DFT results

When V2Mo2C3 (C2/m, monoclinic) is calculated with r²SCAN, the net magnetic moment is 0.00 μB per atom.
We ran r²SCAN on LaHf27Zr26N54 (P-1, triclinic) and found that its net magnetic moment is 0.00 μB per atom.
When FeCo5 (P-3m1, trigonal) is calculated with r²SCAN, the net magnetic moment is 2.06 μB per atom.
When Y18Cu6TiSi5S42 (R3) is calculated with HSEsol, the net magnetic moment is 0.00 μB per atom.
When Cu3Au5 (P4/mmm, tetragonal) is calculated with r²SCAN, the net magnetic moment is 0.00 μB per atom.
When Sc3Ni2Si3 (Cmcm, orthorhombic) is calculated with r²SCAN+rVV10, the net magnetic moment is 0.00 μB per atom.
We ran r²SCAN+U on angelellite (Fe4O3(AsO4)2) and found that its net magnetic moment is 0.00 μB per atom.
We ran HSE06 on K2Hf(BO3)2 (R-3m) and found that its net magnetic moment is 0.00 μB per atom.